Formula  Space group  Case  Theory  Result
Tl3Ca4O9  C2/m  -  r2SCAN+rVV10  site magnetic moment (max.) 0.15 μ_B; net magnetization 0.05 T; absolute spin polarisation at the Fermi level 91 %; energetic preference for ferromagnetism over the lowest-lying alternative ordering 7 meV per magnetic atom
K2NiF4-type dicalcium silicate  I4/mmm  O interstitial (O$_{\mathrm{i}}$)  the study of a defect (r2SCAN, against HSE06's band edges)  formation energy of the defect with the Fermi level at mid-gap, under growth conditions that favour it 2.81 eV; formation energy of the interstitial with the Fermi level at midgap, referenced to the pure element 1.71 eV
ZrMnFe  Amm2  -  r²SCAN  mean energy for a set of vacant lattice sites 2.67 eV
Zr10Ir3Pt3  P-62m  (0001) surface  r²SCAN  adsorption energy of intact H$_2$S (r²SCAN) -0.86 eV
CaB$_2$C$_6$  Fmm2  -  the study of doping limits (r2SCAN+rVV10, against HSE06's band edges)  n-type doping limit below the conduction band minimum -0.58 eV; VBM-referenced Fermi energy at the hole-doping limit 0.50 eV
MnGa3(NO2)4(NO3)16  P1  -  HSE  theoretical minimum direct band gap 3.19 eV
KSbO3-type La$_3$Ir$_3$O$_{11}$ (110)  -  -  RPBE  RPBE ΔE$_{ads}$(*O) 1.07 eV; RPBE ΔE$_{ads}$(*Cl) -1.16 eV; ΔE_O* − ΔE_Cl* (RPBE) 2.24 eV
TiNbB$_4$ (11$\bar{2}$4)  P6/mmm  -  r2SCAN+rVV10  electron work function 4.35 eV